With r2SCAN, we obtain for an O atom (bonded to 2 In, 1 Ga and 1 Zn; 3.26 Å from the defect) (the higher in coupling of 2 such) at an O vacancy holding two H (charge +2; as one H on metal and a hydroxyl; the missing O was bonded to 1 Ga and 3 Zn; nearest metals Zn at 1.8 Å, Zn at 1.9 Å, Zn at 2.7 Å, Ga at 3.1 Å and In at 3.4 Å) in amorphous InGaZnO4 (remark: such values missed their lab check; a learned potential made the glass) a quadrupole coupling C_Q of ¹⁷O of 2.78 MHz and a field-gradient asymmetry η of 0.39.